Within DFT-r2SCAN, HfTa2Os2B2 in Cmmm, #65 is found to have a formation energy per atom of -0.7 eV/atom. Within DFT-r2SCAN, NaLi(N3)2 in C2/m is found to have a magnetic moment per atom of 0.0 μ_B/atom. Within DFT-r2SCAN, ZrAs2O6F2 in P-3, #147 is found to have a cell volume per atom of 16 Å3/atom. Within r2SCAN with independent particles and HSE06's gap, at long wavelengths, CsNa2BP2 in I4/mmm, #139 (gap: HSE06, wavelength: 589, thickness: 500) is found to have a long-wavelength refractive index (IPA) of 2.21 and a long-wavelength birefringence in the independent-particle approximation of 0.650. Within r2SCAN+U, Cu3V2F12 in P-1 is found to have a mass density of 4.34 g/cc and a total density of states (TDOS) at EF of 0.174 per eV per atom. PbCO3 (lead carbonate) in P2_13, #198 was studied in DFT-HSE06, where its theoretical bandgap energy equals 4.9 eV. Measurements on PbCO3 (Pnma) find a band gap of 4.4 eV. AgCoF3 in P21/m was studied in r2SCAN+U, where its cell volume per atom equals 12 Å3/atom. Within DFT-r2SCAN, CsCrI3 in C2/c is found to have a CBM spin splitting of 0.00 eV. Within DFT-HSE06, LuBiSe3 in Cmc2_1, #36 is found to have a theoretical bandgap energy of 2.2 eV. Within DFT-r2SCAN, KNi5BeAs2 in P4/mmm, #123 is found to have a formation energy per atom of -0.3 eV/atom. 1144-type KCaFe4As4 was studied in DFT-PBE, where its formation energy per atom equals -0.4 eV/atom. Within r2SCANh, BaCa2Bi2 in P-3m1, #164 is found to have a theoretical bandgap energy of 1.9 eV.